| compound | symmetry | method | remark | formation energy from the elements [eV atom⁻¹] |
|---|---|---|---|---|
| CdZnSeTe | R3m | PET-OMAD-S (machine-learned potential) | - | -0.43 |
| antiperovskite K3OI | - | r²SCAN | doubtful: it includes the strain energy of another functional's geometry | -1.47 |